At the r²SCAN level, a Mg$_{Au}$ center in CuPd$_{6}$AuSn$_{4}$ (P$\bar{3}$m1) (1 in 4) shows an a-axis length of 4.558 Å, a c-axis lattice parameter of 11.27 Å, a mean dopant–neighbour distance over the 14 closest atoms of 2.957 Å and a relative change in volume per atom of 0.165 %.